manganese cobalt antimonide (Mn2CoSb) (Imm2, no. 44) by r2SCAN meta-GGA -> G 45.1 GPa, Young's modulus E 114 GPa, Poisson's ratio 0.26, ρ_calc 7.96 g/cm3, K 75.0 GPa, elastic anisotropy index Aᵁ 0.88
CsNaTiF6 (Pbcm) by r2SCAN meta-GGA -> G 12.9 GPa, Young's modulus E 34.0 GPa, Poisson's ratio 0.32, ρ_calc 3.53 g/cm3, K 31.2 GPa, elastic anisotropy index Aᵁ 0.85
La3AgZn8 intermetallic (R3m, no. 160) by r2SCAN meta-GGA -> G 11.8 GPa, Young's modulus E 33.4 GPa, Poisson's ratio 0.41, ρ_calc 7.31 g/cm3, K 62.4 GPa, elastic anisotropy index Aᵁ 0.90
rubidium gold sulfide (RbAuS) (Cmcm, no. 63) by r2SCAN+rVV10 -> G 9.6 GPa, Young's modulus E 25.1 GPa, Poisson's ratio 0.30, ρ_calc 6.05 g/cm3, K 20.2 GPa, elastic anisotropy index Aᵁ 2.8
palladium tin phosphide (PdSn4P2) (P2/m, no. 10) by r2SCAN+rVV10 -> G 28.3 GPa, Young's modulus E 74.6 GPa, Poisson's ratio 0.32, ρ_calc 6.12 g/cm3, K 65.2 GPa, elastic anisotropy index Aᵁ 0.69
ScMgCu4 intermetallic (F-43m, no. 216) by r2SCAN meta-GGA -> G 56.1 GPa, Young's modulus E 145 GPa, Poisson's ratio 0.29, ρ_calc 6.26 g/cm3, K 114 GPa, elastic anisotropy index Aᵁ 0.22
Pt3In2 (P63/mmc) by r2SCAN meta-GGA -> G 63.8 GPa, Young's modulus E 167 GPa, Poisson's ratio 0.31, ρ_calc 14.4 g/cm3, K 142 GPa, elastic anisotropy index Aᵁ 0.59
Sr3In intermetallic (P4/mmm, no. 123) by r2SCAN meta-GGA -> G 11.8 GPa, Young's modulus E 29.1 GPa, Poisson's ratio 0.23, ρ_calc 3.50 g/cm3, K 18.0 GPa, elastic anisotropy index Aᵁ 0.51
ScZrPt6 intermetallic (P4/mmm, no. 123) by r2SCAN meta-GGA -> G 103 GPa, Young's modulus E 268 GPa, Poisson's ratio 0.31, ρ_calc 17 g/cm3, K 230 GPa, elastic anisotropy index Aᵁ 0.35
Mn2Te3O8 (C2/c) by r2SCAN+U -> G 24.6 GPa, Young's modulus E 62.0 GPa, Poisson's ratio 0.26, ρ_calc 4.99 g/cm3, K 43.5 GPa, elastic anisotropy index Aᵁ 0.53
Bi2IO4Yb (P4/mmm, no. 123) by r2SCAN meta-GGA -> G 42.5 GPa, Young's modulus E 107 GPa, Poisson's ratio 0.26, ρ_calc 8.90 g/cm3, K 67.3 GPa, elastic anisotropy index Aᵁ 1.2
GeMnO4 (Cmmm, no. 65) by r2SCAN+U -> G 139 GPa, Young's modulus E 352 GPa, Poisson's ratio 0.27, ρ_calc 5.70 g/cm3, K 248 GPa, elastic anisotropy index Aᵁ 1.9
Y3RhPt2Sn3 intermetallic (P-62m, no. 189) by r2SCAN meta-GGA -> G 44.3 GPa, Young's modulus E 118 GPa, Poisson's ratio 0.33, ρ_calc 9.64 g/cm3, K 117 GPa, elastic anisotropy index Aᵁ 2.8
tantalum nickel sulfide (TaNiS3) (P21/m, no. 11) by r2SCAN+rVV10 -> G 26.6 GPa, Young's modulus E 66.5 GPa, Poisson's ratio 0.25, ρ_calc 5.90 g/cm3, K 35.1 GPa, elastic anisotropy index Aᵁ 3.5
yttrium scandium sulfide (Y3Sc2S7) (C2/m, no. 12) by r2SCAN meta-GGA -> G 45.6 GPa, Young's modulus E 116 GPa, Poisson's ratio 0.28, ρ_calc 3.78 g/cm3, K 86.0 GPa, elastic anisotropy index Aᵁ 0.27
FeCoIrGa (F-43m) by r2SCAN meta-GGA -> G 84.6 GPa, Young's modulus E 225 GPa, Poisson's ratio 0.33, ρ_calc 12.2 g/cm3, K 221 GPa, elastic anisotropy index Aᵁ 1.6
LaTa2Fe9 (R-3m) by r2SCAN meta-GGA -> G 81.6 GPa, Young's modulus E 207 GPa, Poisson's ratio 0.27, ρ_calc 9.72 g/cm3, K 148 GPa, elastic anisotropy index Aᵁ 0.08
titanium niobium nitride (Ti5NbN6) (C2/m, no. 12) by r2SCAN meta-GGA -> G 191 GPa, Young's modulus E 474 GPa, Poisson's ratio 0.24, ρ_calc 5.94 g/cm3, K 301 GPa, elastic anisotropy index Aᵁ 0.22
EuCu (Pnma) by r2SCAN meta-GGA -> G 17.7 GPa, Young's modulus E 46.0 GPa, Poisson's ratio 0.30, ρ_calc 7.22 g/cm3, K 37.3 GPa, elastic anisotropy index Aᵁ 0.21
VWSn intermetallic (I4/mmm, no. 139) by r2SCAN meta-GGA -> G 77.2 GPa, Young's modulus E 198 GPa, Poisson's ratio 0.28, ρ_calc 10.9 g/cm3, K 152 GPa, elastic anisotropy index Aᵁ 0.05
titanium tin silicide (Ti5SnSi2) (I4/mcm, no. 140) by r2SCAN meta-GGA -> G 73.9 GPa, Young's modulus E 185 GPa, Poisson's ratio 0.25, ρ_calc 5.17 g/cm3, K 123 GPa, elastic anisotropy index Aᵁ 0.29
B2CaO6Zr (R-3, no. 148) by r2SCAN meta-GGA -> G 58.7 GPa, Young's modulus E 152 GPa, Poisson's ratio 0.29, ρ_calc 3.64 g/cm3, K 116 GPa, elastic anisotropy index Aᵁ 1.2
Yb2CuGe6 (C2/m) by r2SCAN meta-GGA -> G 54.4 GPa, Young's modulus E 132 GPa, Poisson's ratio 0.21, ρ_calc 8.07 g/cm3, K 75.6 GPa, elastic anisotropy index Aᵁ 0.16
NbS2F2 (P-1) by r2SCAN+rVV10 -> G 23.8 GPa, Young's modulus E 60.2 GPa, Poisson's ratio 0.26, ρ_calc 3.91 g/cm3, K 28.9 GPa, elastic anisotropy index Aᵁ 7.5